CsCeReN4 in P2_1/m, monoclinic / r2SCAN / formation energy -0.8 eV/atom
CsMgFe2I8 in P1, triclinic / r2SCAN+U+rVV10 / formation energy -0.8 eV/atom
K2Cu2TiTe4 in C222, orthorhombic / r2SCAN+rVV10 / formation energy -0.8 eV/atom
BiHgO2Br in P2_1/m, monoclinic / r2SCAN+rVV10 / formation energy -0.9 eV/atom
Lu6MoSb2 in P-62m, hexagonal / r2SCAN+rVV10 / formation energy -0.6 eV/atom
Ga5Sn in Cmmm, orthorhombic / r2SCAN / formation energy 0.2 eV/atom
C6H6FN in Pca2_1, orthorhombic / r2SCAN+rVV10 / formation energy -0.2 eV/atom
C4H10TeS2Br4 in P1 / r2SCAN+rVV10 / formation energy -0.2 eV/atom
Y2MgIr4Si3 in P-4m2, tetragonal / r2SCAN / formation energy -1.0 eV/atom
MgPdPtAu in Pmmm, orthorhombic / r2SCAN / formation energy -0.5 eV/atom
Ta6NbAl in Cmmm, orthorhombic / r2SCAN / formation energy -0.1 eV/atom
CaY2Mg6 in P6/mmm, hexagonal / r2SCAN / formation energy -0.1 eV/atom